Calculated properties

Crystal, Space group, Case, Theory, Remark, Isotropic ⁸⁹Y hyperfine coupling a [MHz], Axial ⁸⁹Y hyperfine coupling b (A∥ = a + 2b) [MHz]
cubic O3Y2, Ia-3, "oxygen-site nitrogen complexed with oxygen-site nitrogen, charge -1, spin 1/2, about C2 symmetry, nucleus: Y with 2 N at 2.25 to 2.26 Å and 4 O at 2.30 to 2.35 Å, 2.25 Å from the atom with the most spin", PBEsol on HSE06 geometries, this charge is never the stable one; the isotropic part lacks core polarization, 9.33, 0.26